r2SCAN run on O-vacancy defect in a sandwich of Pt(111), amorphous HfO2 and Pt(111), 2.1 Å from the electrode's outer plane at interface 1, at a site bonded to 2 Hf + 1 Pt, 9.9×10¹³ per cm² (remark: one site in one model; includes a wider rearrangement of the stack; only its sign was checked against measurements) finished: ΔΦ_B,n (> 0 when the effective work function increases) = -0.28 eV
r2SCAN+rVV10 run on amorphous SiO2 with a surface OH density of 4.1 nm⁻², etch step (*O)2SiF2 + HCl(g) + NH3(g) → (*O)SiClF2 + *OH + NH3(g) (HCl breaking the Si-O back bond, with NH3 as the proton's relay; once the site has reacted with 1 HF), at the Si that starts bonded to F at 1.57, F at 1.58, O at 1.60 and O at 1.61 Å, whose 1.61 Å bond breaks, 1.45 nm² cell (remark: one patch of a glass that a learned potential made; one site of one small amorphous model; the saddle covers only a later part of the step; the surface is metastable, as it has a lower form) finished: Si-Cl distance at the transition state (a bond that the reaction forms) = 2.07 Å, N-H distance at the transition state (a bond that the reaction forms) = 1.02 Å, O-H distance at the transition state (a bond that the reaction forms) = 1.05 Å, chlorine–hydrogen separation in the transition state for the bond that breaks = 6.89 Å, nitrogen–hydrogen separation in the transition state for the bond that breaks = 1.56 Å, silicon–oxygen separation in the transition state for the bond that breaks = 2.43 Å
r2SCAN run on monoclinic HfO2 [No. 14], Zr atom occupying a Hf lattice site (ZrHf), net spin 0 μB at charge 0 and 1 μB at charge -1 (remark: one charge would lose its carrier to a band; the host also self-traps holes; such energies were too low in their lab check) finished: vertical emission energy for radiative capture of a hole by the defect in charge state -1 = 4.13 eV
transition-state theory on HSE06-D3(BJ)//r2SCAN+rVV10 run on amorphous Si3N4 with 4.3 NH2 and 4.3 NH per nm², reaction N-H* + Hf(NMe2)4 → N-Hf(NMe2)3* + HNMe2 (Hf(NMe2)4 = tetrakis(dimethylamido)hafnium) at a full inhibitor layer of HCOOH (bound by HCOOH + NH2* → CHO2* + NH3; 4.3 per nm²), less one molecule per cell,, 1.16 nm² cell, gas at 10 Pa (remark: not checked against measurements; an unconfirmed saddle; its edge-sharing tetrahedra may be unusually reactive; one patch of a glass that a learned potential made; other bonds change too; the separated products may be too high; the slab has a lower form; with estimated vibrations) finished: log10 of net reaction events per site per second at 150 °C, disregarding competing reactions = -1.9, log10 of net reaction events per site per second at 250 °C, disregarding competing reactions = -2.6, log10 of net reaction events per site per second at 350 °C, disregarding competing reactions = -3.1
r2SCAN + T-matrix and Boltzmann transport run on α-Al2O3 [R-3c], As on Al's site, neutral, averaged over directions (remark: this method missed its lab check) finished: n_defect for a 10% reduction in κ_L at 300 K = 2.6e+19 per cm³, n_defect for a 50% reduction in κ_L at 300 K = 4.7e+20 per cm³
r2SCAN run on Ga dangling bond (backed by three As) with added F near the interface of Al2O3 on In0.5Ga0.5As(110), 0.8 Å into the In0.5Ga0.5As from interface 2, the lower (110) face of In0.5Ga0.5As against Al2O3 (remark: one site in one model; the site was built around H, so may be tight; a lower structure may be missing; a nearby site is lower; a lower state of another sort isn't counted; not checked against measurements) finished: E_pass (vs. F2 molecules, E_F at In0.5Ga0.5As midgap, exothermic if negative) = -3.77 eV, passivation reaction energy (negative if exothermic) from HF, releasing 1/2 H2 (Fermi level at mid-gap of In0.5Ga0.5As) = -0.95 eV
r2SCAN ΔSCF on r2SCAN+rVV10 geometries run on clean amorphous InGaZnO4 surface, C atom (bonded to O and Co, and to O of the surface) of intact adsorbed CoCp(CO)2, coverage 0.86 per nm² (remark: not checked against measurements; one small patch, and a learned potential made the glass; a bond of the surface opens) finished: initial-state part of the C 1s shift (relative to C bonded to O and Co in gaseous CoCp(CO)2) = 1.91 eV
r2SCAN+rVV10 run on bare W(110) surface, HfCl4 adsorbed on a full inhibitor layer of butanoic acid (bound by nPrCOOH → C4H7O* + O* + ½ H2; 4.0 per nm²), 1.48 nm² cell finished: shortest Cl–W distance between the molecule and the surface (Cl in the molecule, W in the surface) = 2.62 Å, nearest-neighbor distance from the molecule's Hf to inhibitor O = 2.15 Å, height of the precursor's Hf relative to the undisturbed layer's topmost non-H atom = -2.3 Å, net molecular charge in the adsorbed state (Bader partitioning) = -0.01 e